- tetragonal SrZrRh2 [#123]: PET-OMat-S (machine-learned potential) frequency of the lowest Γ-point optical mode (negative values denote imaginary frequencies) 78.96 1/cm
- tetragonal SrMgO2 [#129], with the lattice vectors of BaMgO2: HSE06 calculated bandgap energy 4.12 eV
- trigonal BaSrCa2O2Te2 [#156], +3.6% biaxial strain parallel to (0001), zero out-of-plane strain: PBEsol E(ε) − E(0) 18.52 meV per atom, average in-plane stress (tensile positive) 2.666 GPa
- Ti4Ga3 [P6/mmm]: r2SCAN electron-phonon resistivity at 300 K 17.0 μΩ-cm
- Cu2InGaSe2S2 [Fmm2], -2.25% uniaxial strain along [010], other dimensions held: SevenNet-0 (machine-learned potential) E(ε) − E(0) 3.596 meV per atom, σ_uniaxial (tensile > 0) -2.354 GPa
- Pb2HfTiO6 [Imm2], at 4 GPa: HSE06 calculated bandgap energy 2.89 eV
- Mg4ZnS5 [I-4m2]: PBEsol cell volume per atom 21.8 A^3/atom
- tetragonal Ir3Li [#123]: HSE06 (remark: doubtful) DOS within ~0.2 eV of EF 0.549 states/eV per atom
- triclinic MgInGaTe2S2 [#1]: PBEsol (remark: without LO-TO splitting) highest phonon wavenumber at q = 0 (without LO–TO splitting) 336 1/cm
- tetragonal HfZr3Ag2 [#99]: PET-OMAD-S (machine-learned potential) frequency of the lowest Γ-point optical mode (negative values denote imaginary frequencies) 65.96 1/cm
- hexagonal LuCuO2 [#194]: r2SCAN+D3(BJ) frequency of the lowest Γ-point optical mode (negative values denote imaginary frequencies) 27.86 1/cm, orientationally averaged electronic relative permittivity εr,∞ 4.821, directionally averaged long-wavelength refractive index 2.196, double refraction (ne − no) -0.178
- orthorhombic MoC [#63], at p = 12 GPa: r2SCAN distance from molybdenum to the furthest atom in its first coordination sphere 2.138 Å, ΔV/V0 -6.527 %